According to r²SCAN+rVV10, Ba₃HgIn (space group No. 63) has a net magnetization of 0.00 Bohr magnetons per atom.
According to r2SCAN, Li₂Sr₂Ni₁₅ (space group No. 166) has a net magnetization of 0.42 Bohr magnetons per atom.
At the r²SCAN+rVV10 level, ordered HgTe₀.₈Se₀.₂ (space group No. 160) shows a net magnetization of 0.00 Bohr magnetons per atom.
According to r2SCAN, BaSn2P2 (space group R-3m) has a net magnetization of 0.00 Bohr magnetons per atom.
At the r²SCAN+rVV10 level, Co₃Pd₅ (space group No. 65) shows a net magnetization of 0.96 Bohr magnetons per atom.
According to r2SCAN, K₄SnO₄ (space group No. 2) has a net magnetization of 0.00 Bohr magnetons per atom.
At the r2SCAN level, SrGaAlSe₄ (space group No. 125) shows a net magnetization of 0.00 Bohr magnetons per atom.
At the r2SCAN level, Ba₂LaNbO₆ (space group No. 12) shows a net magnetization of 0.00 Bohr magnetons per atom.
At the r2SCAN level, Y₂GeS (space group No. 141) shows a net magnetization of 0.00 Bohr magnetons per atom.
At the r2SCAN level, YIr₂O₆ (space group No. 162) shows a net magnetization of 0.00 Bohr magnetons per atom.
At the r2SCAN level, GdPtAl2 (space group Cmcm) (remark: the magnetic order is undecided) shows a net magnetization of 0.00 Bohr magnetons per atom.
At the r2SCAN level, Cu₆Si (space group No. 166) shows a net magnetization of 0.00 Bohr magnetons per atom.
According to r²SCAN+rVV10, CdI2-type HfS₂ has a net magnetization of 0.00 Bohr magnetons per atom.
According to r²SCAN+rVV10, LaHfSbO₆ (space group No. 149) has a net magnetization of 0.00 Bohr magnetons per atom.
At the r2SCAN level, ThCr2Si2-type SrCo₂Si₂ shows a net magnetization of 0.00 Bohr magnetons per atom.
At the r2SCAN level, Ba3Zn3Ga2 (space group Cmcm) shows a net magnetization of 0.00 Bohr magnetons per atom.